Calculated properties

HSE06 on r²SCAN geometries predicts that a Ga atom (bonded to 6 O; 3.99 Å from the defect) at an O vacancy holding one H (charge -1; as H on metal; the missing O was bonded to 3 In and 1 Zn; nearest metals Zn at 1.9 Å, In at 2.2 Å, In at 2.2 Å, In at 2.8 Å and Zn at 3.5 Å) in amorphous oxide with a metal composition of In:Ga:Zn = 2:1:1 (remark: such values missed their lab check; a learned potential made the glass; it may ionize in a larger cell; metals trap two of the electrons, and in HSE06 such forms are almost never as stable as charge +1; the sign means little, as η is near 1) has a ⁷¹Ga NMR quadrupolar coupling parameter C_Q of 6.7 MHz.
r²SCAN+rVV10 gives a gain peak (mostly the symmetric Ge-H stretch of GeH3 bonded to Si) in the infrared difference spectrum (after less before, reacting groups only, field normal to the surface, 20 cm-1 line width) of the step GeH4(g) → GeH3* + H* (at an adatom and the nearest rest atom (bare Si and bare Si)) on clean Si(111)-2×2 with adatoms (simulation cell of 1.5 nm²) (remark: the product may have lower forms) a wave number (harmonic) of 2123 cm^-1.
ωB97M-V//ωB97X-D3(BJ) predicts that the gas-phase dissociation GeMe3(NEtMe) → GeMe3 + NEtMe (remark: not checked against measurements) has a bond dissociation energy D_0 of 3.19 eV.
rev-vdW-DF2//r²SCAN+rVV10 predicts that the reaction Hf(MeCp)2Me2 → Hf(MeCp)2Me* + Me* (Hf(MeCp)2Me2 = dimethylbis(methylcyclopentadienyl)hafnium) on a-Ta2O5 with a surface OH coverage of 4.7 per nm² (supercell area of 1.27 nm²) (remark: not checked against measurements; one patch of a glass that a learned potential made; the slab has a lower form) has a reaction energy to the adsorbed products, relative to the separated reactants of -1.50 eV.